{"compound": "ordered Sc0.5Ga0.5N", "space_group": "R3m, #160", "method": "r²SCAN", "volume [Å3/atom]": 12.9}
{"compound": "ordered AlP0.5Sb0.5", "space_group": "P-4m2, #115", "system": "(110) plane strained biaxially by +2%, remaining dimensions unchanged", "method": "r²SCAN", "calculated minimum direct band gap [eV]": 0.920}
{"compound": "ordered Mg0.5Cd0.5Se", "space_group": "Cm, #8", "method": "HISS", "calculated bandgap [eV]": 2.88}
{"compound": "CoRuPd2Si2", "space_group": "P-4m2", "method": "r²SCAN+rVV10", "N(E) within ~0.4 eV of EF [states/eV per atom]": 0.550, "spin polarization around the Fermi energy [%]": -51.07, "largest on-site spin moment [μB]": 1.608}
{"compound": "AlYSi2O7", "space_group": "C2, #5", "method": "SG4", "harmonic mean of the directional hole effective masses [m_0]": 2.482}
{"compound": "Zn2YSi", "space_group": "Amm2, #38", "method": "r²SCAN", "ρ_calc [g/cm³]": 5.749, "mean nearest-neighbour distance [Å]": 2.603, "cell parameter a [Å]": 6.423, "unit cell dimension b [Å]": 4.321, "length of lattice vector c [Å]": 10.31, "mean bond length between the Si site and its 5 nearest neighbours [Å]": 2.627}
{"compound": "RbLa2TlSe4", "space_group": "P-6m2", "method": "r²SCAN", "volume [Å3/atom]": 33.4}
{"compound": "ordered Sn0.5Ge0.5", "space_group": "P3m1, #156", "method": "HSE", "min. optical phonon freq. at Γ (imag. as negative) [cm⁻¹]": 38.69}
{"compound": "Ta2AlC MAX phase", "space_group": "P63/mmc", "system": "-2% biaxial strain in the (11-20) plane", "method": "HSE", "N(E) within ~0.2 eV of EF [states/eV per atom]": 0.263, "strain energy [meV atom⁻¹]": 14.55, "mean in-plane stress σ∥ (positive = tensile) [GPa]": -8.184}
{"compound": "Hg2Ca3P4", "space_group": "C2/m, #12", "system": "same cell size and shape as Ca3Zn2P4", "method": "GGA-PBEsol", "remark": "doubtful: differences from other cells or methods may come from unequal k-meshes, smearings or other settings", "min. optical phonon freq. at Γ (imag. as negative) [cm⁻¹]": 60.10}
{"compound": "MgLiKO2", "space_group": "C2/m, #12", "method": "GGA-PBEsol", "θD^el [K]": 479.1}
{"compound": "beta-MnNi", "system": "[001] axis strained uniaxially by +4.5%", "method": "r²SCAN", "remark": "doubtful; without LO-TO splitting", "top zone-centre optical mode [cm⁻¹]": 264}
{"compound": "Zn3S2Te", "space_group": "P63mc, #186", "method": "LDA", "remark": "doubtful: it includes the strain energy of another functional's geometry", "formation enthalpy [eV/atom]": -0.65}
{"compound": "Co3RuY2", "space_group": "R-3m, #166", "method": "GGA-PBEsol", "volume [Å3/atom]": 15.2}
{"compound": "Ca2C", "space_group": "Fm-3m, #225", "method": "PBEsol+SOC", "min. optical phonon freq. at Γ (imag. as negative) [cm⁻¹]": 225.2}
{"compound": "cubic BAs", "space_group": "F-43m", "system": "-2% uniaxial strain along [001]", "method": "HSE", "calculated minimum direct band gap [eV]": 3.875, "expt.": "unstrained BAs (F-43m): smallest direct gap = 4.12 eV (298 K, ellipsometry)"}
{"compound": "Ag3As11", "space_group": "Cm, #8", "system": "biaxial ε∥ = -2%, (001) plane", "method": "HSE", "calculated minimum direct band gap [eV]": 1.058, "strain energy [meV atom⁻¹]": 4.516}
{"compound": "Rh2Nb", "space_group": "Cmmm, #65", "method": "HSE", "volume [Å3/atom]": 14.7}
{"compound": "InRhIrHf", "space_group": "I-4m2, #119", "method": "r²SCAN", "phonon-induced electrical resistivity parallel to the basal plane at 300 K [μΩ·cm]": 52.44, "c-axis ρe-ph at 300 K [μΩ·cm]": 3.762, "EPC constant λ": 0.181, "electron MFP at 300 K [nm]": 18.46}
{"compound": "Bi2SrO4", "space_group": "C2/m, #12", "method": "r²SCAN+D3(BJ)", "volume [Å3/atom]": 17.9}
{"compound": "Sc6SiGeC2", "space_group": "Fm-3m, #225", "system": "biaxial ε∥ = -0.8%, (001) plane", "method": "GGA-PBEsol", "min. optical phonon freq. at Γ (imag. as negative) [cm⁻¹]": 84.67}
{"compound": "Tl2BaSe4", "space_group": "Cccm, #66", "method": "GGA-PBEsol", "formation enthalpy [eV/atom]": -0.74}
{"compound": "RuW", "space_group": "Pmma, #51", "system": "same cell size and shape as WPt", "method": "HSE", "calculated bandgap [eV]": 0.00, "expt.": "unstrained RuW (phase not stated): band gap = 0 eV (a metal, no gap)"}
{"compound": "NaMg2GaO4", "space_group": "I-42m", "method": "MACE-MPA-0 (machine-learned potential)", "min. optical phonon freq. at Γ (imag. as negative) [cm⁻¹]": 188.7}
{"compound": "AuAgBaF6", "space_group": "C2, #5", "method": "r²SCAN+D3(BJ)", "calculated minimum direct band gap [eV]": 0.821}
{"compound": "ordered Mg0.6Hg0.4Te", "space_group": "R3m, #160", "system": "pressurized to 1 GPa", "method": "GGA-PBEsol", "calculated minimum direct band gap [eV]": 0.478}
{"compound": "Al3InNSb3", "space_group": "R3m, #160", "method": "GGA-PBEsol", "K0 [GPa]": 58}
{"compound": "Nb4N5", "space_group": "I4/m", "system": "+1.6% biaxial strain in the (001) plane", "method": "r²SCAN", "min. optical phonon freq. at Γ (imag. as negative) [cm⁻¹]": 98.23}
{"compound": "Cu3La", "space_group": "R-3m, #166", "system": "same cell size and shape as SrCu3", "method": "HSE", "calculated bandgap [eV]": 0.00}
{"compound": "In2O3", "space_group": "R-3, #148", "method": "DD-r²SCANH", "calculated bandgap [eV]": 3.70, "expt.": "In2O3 (cubic, Ia-3): band gap = 2.8 eV"}
{"compound": "Hg2MgCl6", "space_group": "C2/m, #12", "method": "PBEsol+D3(BJ)", "calculated minimum direct band gap [eV]": 2.328}
{"compound": "Si4GeC3", "space_group": "P-43m, #215", "system": "biaxial ε∥ = -0.8%, (001) plane", "method": "optB88-vdW", "volume [Å3/atom]": 12.8}